Calculations on an O atom (bonded to 2 Si at 1.63 to 1.64 Å with an angle of 139°; 2.6 Å from the defect's centre; 1.4 Å into the amorphous Si4O5N2 from the interface) at an O vacancy (charge 0; 1.3 Å into the amorphous Si4O5N2 from the interface) in a stack of Si4O5N2 on Si(001) with r2SCAN ΔSCF on HSE06 geometries (remark: atoms' shifts narrowly missed their lab check; one small model of the interface) yield an O 1s BE shift (reference: mean peak position inside the amorphous Si4O5N2, defect absent) of -1.02 eV.

With LAK ΔSCF on r2SCAN geometries, we obtain for an O atom (of a hydroxyl; neighbours Zn at 1.96 Å (which has 4 O), In at 2.17 Å (6 O); H at 0.983 Å; 0.98 Å from the defect) at interstitial H (charge +1; as a hydroxyl; nearest metals Zn at 2.3 Å, Ga at 2.4 Å, In at 2.5 Å, In at 2.8 Å and Zn at 3.0 Å) in a-InGaZnO4 (cooling rate 3 K/ps) (remark: a learned potential made the glass; includes a lasting rearrangement of the glass; without the cell's charged background, about 0.2 eV higher per unit of positive charge) a XPS chemical shift ΔE_b of the O 1s level relative to its mean in the defect-free film of 0.97 eV.

With PBEsol ΔSCF on r2SCAN geometries, we obtain for substitutional Li on the Hf site in monoclinic hafnium oxide (charge -1, atom: O with 1 O at 1.49 Å, 1 Li at 2.09 Å and 1 Hf at 2.15 Å, 2.1 Å from the defect) (remark: such values missed their lab check) an O 1s BE shift referenced to the same crystallographic site in the pristine host of 1.46 eV and an O 1s XPS chemical shift vs. the mean of all oxygen sites in the defect-free crystal of 1.23 eV.

With HSE06 ΔSCF on r2SCAN+rVV10 geometries, we obtain for an O atom (in O2; bonded to O, and to N of the surface) of reacted O2 (split into O (on N) and O (on Si)) on a-Si3N4 with 4.3 NH2/nm² and 4.3 NH/nm² (θ = 0.86 nm⁻²) (remark: not checked against measurements; one small patch, and a learned potential made the glass; the surface is metastable, as it has a lower form; other products may be lower; less sure, as electrons probably drifted into a level that the hole pulls down) an oxygen 1s core-electron binding energy shift (ΔCEBE) from O bonded to 2 H in gaseous H2O of -2.47 eV.